According to the study of a defect in HSE06 (with r2SCAN's lattice and size correction), a substitutional Cl impurity at the O site in rhombohedral Sc6WO12 [#148] has a HSE06 donor charge transition level below the conduction band minimum of 0.98 eV and a HSE06 trap depth of the deepest defect level, relative to the nearest band edge of 0.98 eV.
According to the study of a defect in HSE06 (with r2SCAN+rVV10's lattice and size correction), a substitutional Bi impurity at the C site in hexagonal C6O3N6 [#176] has a HSE06 donor charge transition level below the conduction band minimum of 1.59 eV, an acceptor transition level of the defect above the valence band maximum (HSE06) of 3.22 eV and a HSE06 trap depth of the deepest defect level, relative to the nearest band edge of 1.66 eV.
At the the study of a defect in HSE06 (with r2SCAN's lattice and size correction) level, interstitial Ti in Tm2TiO5 [Pnma] (remark: 4f levels left out) shows a HSE06 donor charge transition level below the conduction band minimum of 0.49 eV and a HSE06 trap depth of the deepest defect level, relative to the nearest band edge of 2.39 eV.
At the a hydrogen-like model (on r2SCAN's band mass) level, a substitutional Si impurity at the Be site in monoclinic Be2Ge2As3P [#5] (remark: a hydrogen-like estimate) shows a HSE06 donor charge transition level below the conduction band minimum of 0.04 eV and a HSE06 trap depth of the deepest defect level, relative to the nearest band edge of 0.14 eV.
According to the study of a defect in HSE06 (with r2SCAN's lattice and size correction), a substitutional Te impurity at the Zr site in monoclinic ZrO2 [#14] has a HSE06 donor charge transition level below the conduction band minimum of 3.23 eV and a HSE06 trap depth of the deepest defect level, relative to the nearest band edge of 2.03 eV.
At the the study of a defect in HSE06 (with r2SCAN's lattice and size correction) level, a substitutional Cr impurity at the Ti site in monoclinic HfTi3O8 [#13] shows a HSE06 donor charge transition level below the conduction band minimum of 3.28 eV, an acceptor transition level of the defect above the valence band maximum (HSE06) of 1.69 eV and a HSE06 trap depth of the deepest defect level, relative to the nearest band edge of 1.69 eV.
At the the study of a defect in HSE06 (with r2SCAN's lattice and size correction) level, a substitutional Na impurity at the Ti site in alpha-PbO2-type TiO2 shows a HSE06 donor charge transition level below the conduction band minimum of 2.96 eV, an acceptor transition level of the defect above the valence band maximum (HSE06) of 1.26 eV and a HSE06 trap depth of the deepest defect level, relative to the nearest band edge of 1.26 eV.
At the the study of a defect in HSE06 (in r2SCAN's lattice) level, a substitutional Sb impurity at the Sn site in orthorhombic Ti7Sn3O20 [#65] shows a HSE06 donor charge transition level below the conduction band minimum of 0.27 eV, an acceptor transition level of the defect above the valence band maximum (HSE06) of 3.30 eV and a HSE06 trap depth of the deepest defect level, relative to the nearest band edge of 0.27 eV.
According to a hydrogen-like model (on r2SCAN's band mass), a substitutional Ge impurity at the Ga site in monoclinic Ga3AlN4 [#6] (remark: a hydrogen-like estimate) has a HSE06 donor charge transition level below the conduction band minimum of 0.04 eV and a HSE06 trap depth of the deepest defect level, relative to the nearest band edge of 0.04 eV.
According to the study of a defect in HSE06 (with r2SCAN's lattice and size correction), a Ni-site vacancy in half-Heusler TiNiSn has a HSE06 donor charge transition level below the conduction band minimum of 0.45 eV and a HSE06 trap depth of the deepest defect level, relative to the nearest band edge of 0.15 eV.
At the the study of a defect in HSE06 (with r2SCAN's lattice and size correction) level, As on Ti's site in CaTi3O7 [Pnma] shows a HSE06 donor charge transition level below the conduction band minimum of 1.77 eV, an acceptor transition level of the defect above the valence band maximum (HSE06) of 3.04 eV and a HSE06 trap depth of the deepest defect level, relative to the nearest band edge of 1.77 eV.
According to the study of a defect in HSE06 (with r2SCAN+rVV10's lattice and size correction), a Zn interstitial defect in wurtzite InSb has a HSE06 donor charge transition level below the conduction band minimum of 0.20 eV and a HSE06 trap depth of the deepest defect level, relative to the nearest band edge of 0.17 eV.
At the the study of a defect in HSE06 (in r2SCAN's lattice) level, a Ni interstitial defect in tetragonal ZnCN2 [#122] shows a HSE06 donor charge transition level below the conduction band minimum of 2.01 eV, an acceptor transition level of the defect above the valence band maximum (HSE06) of 3.96 eV and a HSE06 trap depth of the deepest defect level, relative to the nearest band edge of 2.01 eV.
According to the study of a defect in HSE06 (with r2SCAN+rVV10's lattice and size correction), Te on C's site in C6O2F4 [P21/c] has a HSE06 donor charge transition level below the conduction band minimum of 1.54 eV and a HSE06 trap depth of the deepest defect level, relative to the nearest band edge of 1.29 eV.
According to the study of a defect in HSE06 (with r2SCAN's lattice and size correction), a substitutional F impurity at the O site in orthorhombic HfO2 [#29] has a HSE06 donor charge transition level below the conduction band minimum of 0.56 eV, an acceptor transition level of the defect above the valence band maximum (HSE06) of 5.52 eV and a HSE06 trap depth of the deepest defect level, relative to the nearest band edge of 0.56 eV.
According to the study of a defect in HSE06 (with r2SCAN's lattice and size correction), an O interstitial defect in cubic Mg3HgS4 [#215] has a HSE06 donor charge transition level below the conduction band minimum of 2.35 eV, an acceptor transition level of the defect above the valence band maximum (HSE06) of 2.41 eV and a HSE06 trap depth of the deepest defect level, relative to the nearest band edge of 0.67 eV.
At the a hydrogen-like model (on r2SCAN+rVV10's band mass) level, a substitutional Cl impurity at the Se site in trigonal ZrSe2 [#164] (remark: a hydrogen-like estimate) shows a HSE06 donor charge transition level below the conduction band minimum of 0.01 eV and a HSE06 trap depth of the deepest defect level, relative to the nearest band edge of 0.01 eV.
According to the study of a defect in HSE06 (with r2SCAN+rVV10's lattice and size correction), a substitutional Ga impurity at the Te site in trigonal InSiTe3 [#162] has a HSE06 donor charge transition level below the conduction band minimum of 0.29 eV, an acceptor transition level of the defect above the valence band maximum (HSE06) of 0.73 eV and a HSE06 trap depth of the deepest defect level, relative to the nearest band edge of 0.29 eV.
At the the study of a defect in HSE06 (with r2SCAN+rVV10's lattice and size correction) level, Se on Sn's site in Sn2O3 [R-3] shows a HSE06 donor charge transition level below the conduction band minimum of 2.69 eV, an acceptor transition level of the defect above the valence band maximum (HSE06) of 1.38 eV and a HSE06 trap depth of the deepest defect level, relative to the nearest band edge of 1.38 eV.
According to the study of a defect in HSE06 (with r2SCAN's lattice and size correction), a substitutional Mn impurity at the Ge site in CaGeO3 wollastonite [#2] has a HSE06 donor charge transition level below the conduction band minimum of 3.37 eV, an acceptor transition level of the defect above the valence band maximum (HSE06) of 3.16 eV and a HSE06 trap depth of the deepest defect level, relative to the nearest band edge of 2.33 eV.
According to the study of a defect in HSE06 (with r2SCAN's lattice and size correction), a substitutional Se impurity at the Ge site in monoclinic SrHfGeO5 [#15] has a HSE06 donor charge transition level below the conduction band minimum of 2.85 eV and a HSE06 trap depth of the deepest defect level, relative to the nearest band edge of 2.66 eV.
According to a hydrogen-like model (on r2SCAN+rVV10's band mass), F on S's site in TiS2 [R-3m] (remark: a hydrogen-like estimate) has a HSE06 donor charge transition level below the conduction band minimum of 0.00 eV and a HSE06 trap depth of the deepest defect level, relative to the nearest band edge of 0.00 eV.
At the the study of a defect in HSE06 (with r2SCAN's lattice and size correction) level, W on Zn's site in MgZnSeS [P3m1] shows a HSE06 donor charge transition level below the conduction band minimum of 0.68 eV, an acceptor transition level of the defect above the valence band maximum (HSE06) of 2.57 eV and a HSE06 trap depth of the deepest defect level, relative to the nearest band edge of 1.36 eV.
According to the study of a defect in HSE06 (with r2SCAN's lattice and size correction), a substitutional vanadium impurity at the Zn site in monoclinic CdZn2S3 [#9] has a HSE06 donor charge transition level below the conduction band minimum of 1.11 eV and a HSE06 trap depth of the deepest defect level, relative to the nearest band edge of 1.11 eV.
At the the study of a defect in HSE06 (with r2SCAN+rVV10's lattice and size correction) level, a substitutional Mn impurity at the P site in monoclinic P4O3S6 [#11] shows a HSE06 donor charge transition level below the conduction band minimum of 3.63 eV, an acceptor transition level of the defect above the valence band maximum (HSE06) of 1.52 eV and a HSE06 trap depth of the deepest defect level, relative to the nearest band edge of 1.52 eV.
At the the study of a defect in HSE06 (in r2SCAN+rVV10's lattice) level, a substitutional Ta impurity at the Bi site in monoclinic BiInS3 [#11] shows a HSE06 donor charge transition level below the conduction band minimum of 0.20 eV and a HSE06 trap depth of the deepest defect level, relative to the nearest band edge of 0.47 eV.
At the the study of a defect in HSE06 (with r2SCAN's lattice and size correction) level, a substitutional Co impurity at the Ti site in triclinic Ti2ON2 [#1] shows a HSE06 donor charge transition level below the conduction band minimum of 0.92 eV, an acceptor transition level of the defect above the valence band maximum (HSE06) of 1.23 eV and a HSE06 trap depth of the deepest defect level, relative to the nearest band edge of 0.92 eV.
According to a hydrogen-like model (on r2SCAN+rVV10's band mass), a substitutional Te impurity at the As site in cubic In3AlAs4 [#215] (remark: a hydrogen-like estimate) has a HSE06 donor charge transition level below the conduction band minimum of 0.01 eV and a HSE06 trap depth of the deepest defect level, relative to the nearest band edge of 0.01 eV.
According to the study of a defect in HSE06 (with r2SCAN's lattice and size correction), a substitutional Sn impurity at the Ho site in tetragonal Ba3Ho2O6 [#139] (remark: 4f levels left out) has a HSE06 donor charge transition level below the conduction band minimum of 1.22 eV, an acceptor transition level of the defect above the valence band maximum (HSE06) of 2.77 eV and a HSE06 trap depth of the deepest defect level, relative to the nearest band edge of 1.22 eV.
At the the study of a defect in HSE06 (with r2SCAN's lattice and size correction) level, Zr on Cd's site in CdGa4P4S [R3m] shows a HSE06 donor charge transition level below the conduction band minimum of 0.66 eV and a HSE06 trap depth of the deepest defect level, relative to the nearest band edge of 0.92 eV.
According to a hydrogen-like model (on r2SCAN's band mass), a substitutional Se impurity at the As site in tetragonal CdZnSn2As4 [#82] (remark: a hydrogen-like estimate) has a HSE06 donor charge transition level below the conduction band minimum of 0.00 eV and a HSE06 trap depth of the deepest defect level, relative to the nearest band edge of 0.00 eV.
According to the study of a defect in HSE06 (with r2SCAN+rVV10's lattice and size correction), a substitutional Os impurity at the As site in arsenolite (As4O6) has a HSE06 donor charge transition level below the conduction band minimum of 3.93 eV, an acceptor transition level of the defect above the valence band maximum (HSE06) of 3.83 eV and a HSE06 trap depth of the deepest defect level, relative to the nearest band edge of 1.60 eV.